Simulation summary

r2SCAN+rVV10 predicts that Ge3Si6C (Cm) (+1.5% uniaxial strain along [001]) has a V/N of 19 Å³/atom.
PET-OMAD-S (machine-learned potential) predicts that Mg3NiSc4 (Im-3m) has a θ_D^el of 390.4 K.
MS1 predicts that CaLiIn5 (P4/mmm) has a near-Fermi-level density of states (DOS, window half-width ≈ 0.2 eV) of 0.459 states/eV per atom.
DFT-HSE06 predicts that TaZn3 (P-6m2) (remark: doubtful: it includes the strain energy of another functional's geometry) has a formation energy per atom of 0.0 eV atom⁻¹.